Calculated properties

sodium thioantimonite (R3c) by r²SCAN+D4 (remark: doubtful: it includes the strain energy of another functional's geometry) -> formation energy -1.08 eV atom⁻¹
In$_2$CO (P-6m2) by PBE -> formation energy -0.07 eV atom⁻¹
InVTe$_4$ (P2/m) by LDA (remark: doubtful: it includes the strain energy of another functional's geometry) -> formation energy -0.18 eV atom⁻¹
InAlO$_3$ (R3c) by WC (remark: doubtful: it includes the strain energy of another functional's geometry) -> formation energy -2.37 eV atom⁻¹
La5LuO9 (P3m1) by r²SCAN+rVV10 (remark: doubtful: it includes the strain energy of another functional's geometry) -> formation energy -3.79 eV atom⁻¹
Ni4Sb3S5 (R3) by SCAN (remark: doubtful: it includes the strain energy of another functional's geometry) -> formation energy -0.31 eV atom⁻¹
In$_4$TeSe$_2$S (Fmm2) by PBE (remark: doubtful: it includes the strain energy of another functional's geometry) -> formation energy -0.36 eV atom⁻¹
bismuth phosphide, atomically thin sheet by LDA -> formation energy 0.25 eV atom⁻¹